CoPa6Br15 (Im-3m) was studied in r²SCAN+U+rVV10, where its average Co Bader charge equals -2.20 e, its average Pa Bader charge equals 1.94 e and its average Br Bader charge equals -0.63 e. Ba2GaGe (P21/m, no. 11) was studied in r2SCAN, where its electronic DOS at the Fermi energy equals 0.081 per eV per atom. LiNiBr4 (P21/c, no. 14) was studied in HSE06, where its calculated minimum vertical gap between the valence and conduction bands equals 0.69 eV. BaSr2In2As4 (C2/m, no. 12) was studied in r²SCAN+rVV10, where its density of states effective mass for electrons equals 0.78 m0, its 300 K effective density of conduction-band states NC equals 1.7e+19 cm⁻³, its ΔE to next CB equals 0.39 eV, its hole mass equals 0.41 m0, its mh* (DOS) equals 0.67 m0 and its effective density of states in the valence band at 300 K equals 1.4e+19 cm⁻³.